Computed values

Within r2SCAN on r2SCAN+rVV10 geometries, a vacuum-separated Hf0.5Zr0.5O2 (110) slab containing 6 cation planes and constructed from the tetragonal structure (space group P42/nmc) (orientation given in the axes of a 3.6 × 3.6 × 5.2 Å cell, Hf planes alternating with Zr planes, 4 H2O per surface, in-plane cell area 26 Å²) (remark: the same calculation in r2SCAN+rVV10 missed its lab check) is found to have a surface energy (mean of both faces, relative to the crystal and free H2O at 0 K) of -1.07 J/m² and an energy change from the bare film (per H2O taken up, negative if favorable) of -1.224 eV. Within r2SCAN on r2SCAN+rVV10 geometries, an M-phase (P21/c) HfO2 (-111) film with 5 layers of metal ions and vacuum on both sides (εxx = εyy = -3%, clean slab) (remark: not checked against measurements) is found to have a surface energy (mean of both faces, relative to the equally strained crystal) of 1.12 J/m², an energy relative to the bulk monoclinic (P21/c) phase without strain of 397.9 meV per cation, an energy of the equally strained crystal that it was cut from relative to the bulk monoclinic (P21/c) phase without strain of 111.4 meV per cation and a magnitude of the difference between its faces' vacuum levels of 0.00 eV. an M-phase (P21/c) ZrO2 (110) film with 4 layers of metal ions and vacuum on both sides (pristine surface) was studied in LDA on r2SCAN+rVV10 geometries (remark: not checked against measurements), where its surface energy (mean of both faces) equals 1.51 J/m², its energy relative to the bulk monoclinic (P21/c) phase equals 905.7 meV per cation and its magnitude of the difference between its faces' vacuum levels equals 0.00 eV.